Simulation summary

Within r2SCAN+rVV10, an unsupported (010) nanosheet comprising 12 cationic layers of m-Hf0.5Zr0.5O2 (P21/c) (Hf/Zr/Hf/Zr plane sequence, bare faces) (remark: this method missed its lab check) is found to have a deviation of the cation interplanar spacing d_7,8 from its bulk value (planes indexed from the higher-vacuum-level surface) of 0.0 %, a deviation of the cation interplanar spacing d_8,9 from its bulk value (planes indexed from the higher-vacuum-level surface) of 0.2 %, a deviation of the cation interplanar spacing d_9,10 from its bulk value (planes indexed from the higher-vacuum-level surface) of -0.4 %, a deviation of the cation interplanar spacing d_10,11 from its bulk value (planes indexed from the higher-vacuum-level surface) of 1.5 % and a deviation of the cation interplanar spacing d_11,12 from its bulk value (planes indexed from the higher-vacuum-level surface) of -7.9 %. Within LAK ΔSCF on r2SCAN geometries, an O atom (of a hydroxyl; neighbours Zn at 1.98 Å (which has 5 O), Ga at 2.11 Å (5 O), Ga at 2.18 Å (5 O); H at 0.969 Å; 0.97 Å from the defect) at interstitial H (charge +1; as a hydroxyl; nearest metals Ga at 2.4 Å, Zn at 2.4 Å, Ga at 2.6 Å, Ga at 3.1 Å and Ga at 3.2 Å) in amorphous Ga-Zn oxide (Ga:Zn = 5:1) (remark: a learned potential made the glass; without the cell's charged background, about 0.2 eV higher per unit of positive charge) is found to have a XPS chemical shift ΔEb of the O 1s level relative to its mean in the defect-free film of 1.53 eV. one Ta atom on a free-standing pristine SnS2 monolayer with the octahedral 1T structure was studied in r2SCAN+rVV10 (remark: not checked against measurements; may not be converged; a trap on the path costs more to leave), where its permeation barrier across the sheet, referenced to the landing site equals 1.99 eV. Within r2SCAN+rVV10, initially bare GaAs(110), after adsorbing 8.9 HF per nm² (1.35 nm² cell) (remark: from a provisional projection) is found to have a mean F-Ga ICOHP (added F bonded to 1 Ga and 1 H) of -4.24 eV, a mean F-Ga bond order ICOBI (added F bonded to 1 Ga and 1 H) of 0.40, a mean F-H ICOHP (added F bonded to 1 Ga and 1 H) of -5.49 eV and a mean F-H bond order ICOBI (added F bonded to 1 Ga and 1 H) of 0.38. Within rev-vdW-DF2, the reaction Al(EtCp)Cl* → AlCl* + (EtCp)* on Al/Ir-terminated IrAl(110) (remark: this method puts whole depositions too far uphill) is found to have a reaction energy E_rxn, non-interacting separate adsorbates of 0.10 eV. Within PBEsol + Boltzmann transport, ordered PtCd0.5Zn0.5 (P4/mmm, No. 123) (remark: the same calculation in r2SCAN missed its lab check) is found to have a ρa(673 K), phonon-limited of 8.60 μΩ·cm, a phonon-limited electrical resistivity along c at 673 K of 5.86 μΩ·cm and an average electrical resistivity over crystal directions at 673 K, phonon scattering only of 7.44 μΩ·cm. dissociative electron attachment to gas-phase GaH2(PH3) yielding H⁻ and GaH(PH3) was studied in ωB97M-V//ωB97X-D3(BJ) (remark: not checked against measurements), where its 0 K thermochemical threshold energy equals 1.06 eV. gaseous HfCl3(NEtMe)⁻ (doublet, anion of: trichloro(ethylmethylamido)hafnium) was studied in ωB97X-D3(BJ), where its widest Cl–Hf–N angle equals 135 degrees.